When rock-salt CaO [Fm-3m] (+0.8% biaxial strain in the (111) plane) is calculated with rigid-ion Morse (force field), the elastic strain energy is 0.969 meV per atom and the mean biaxial stress (tension positive) is 1.413 GPa.
When AgAlSiS4 [I-4] is calculated with GGA-PBEsol, the Debye temperature from elastic constants is 320.8 K.
When trigonal CSi5 [P3m1] is calculated with PET-OMAD-S (machine-learned potential), the incompressibility is 104 GPa.
When chalcopyrite MgSiN2 [I-42d] is calculated with PBEsol on HSE06 bands + spin-orbit coupling, the orientation-averaged electron mobility at 300 K is 279.5 cm²/Vs, the μe,ab (300 K) is 290.3 cm²/Vs, the c-axis electron mobility μn (300 K) is 257.9 cm²/Vs, the mean electron mobility in the plane of strain at 300 K is 290.3 cm²/Vs and the out-of-plane electron mobility at 300 K under in-plane strain is 257.9 cm²/Vs.
We ran GGA-PBEsol on rhombohedral Ag6TeO6 [R-3] and found that its elastic tensor component C44 is 23.95 GPa, its ν_VRH is 0.386, its speed of sound (longitudinal, polycrystalline) is 3.396 km s⁻¹, its aggregate shear-wave velocity VS is 1.461 km s⁻¹ and its Debye temperature from elastic constants is 203.6 K.
We ran GGA-PBEsol on Sr2FeO2F2 [I4/mmm] and found that its net magnetic moment μ is 0.45 Bohr magnetons per atom.
We ran HSE06 hybrid DFT on tetragonal CrRh2Sn [I4/mmm] and found that its E_f is -0.60 eV atom⁻¹.
We ran HSE06 hybrid DFT on orthorhombic TiSSe [Pnma] and found that its calculated smallest valence-to-conduction band gap at the same k-point is 0.891 eV.